With MACE-MPA-0 (machine-learned potential), we obtain for ordered PtGe0.5Si0.5 (Pmc2_1) (remark: without LO-TO splitting) an ω_max(Γ) of 348 cm-1.

Calculations on W2Rh3Zn(110) (P4/mmm) (3.9 Å thick film) with r2SCAN yield a N(E) within ~0.2 eV of EF of 1.051 states/eV per atom.

With r2SCAN, we obtain for Rb substituting for K in a sheet of KOsOCl4 (1 in 4) a vacuum work function of 6.80 eV.

With HSE06, we obtain for a neutral Ag vacancy (next to 4 Ag, 2 Mo and 6 W) in WMoIrAg (Pmm2) (32-atom cell) a N(E) within ~0.4 eV of EF of 0.613 states/eV per atom.

With PET-OMAD-S (machine-learned potential), we obtain for La2PtSi (P2_1/m) a heat of formation of -1.00 eV per atom.

With PBEsol, we obtain for HfMnIrRh(110) (F-43m) (8.9 Å thick film) a total magnetic moment per atom of 1.07 μB/atom.

With PBEsol, we obtain for Mg4La2PtPd (Amm2) a lowest Γ-point phonon frequency excluding acoustic modes (imaginary reported as negative) of 63.96 cm-1.

Calculations on B3N2P (I-4m2) with r2SCAN yield an electron effective mass m* of 0.43 m_e.